DFT results

At the DFT (LDA) level, aluminum nitride (P6₃/mmc) shows a frequency of the lowest Γ-point optical mode (negative values denote imaginary frequencies) of -59.37 cm^-1.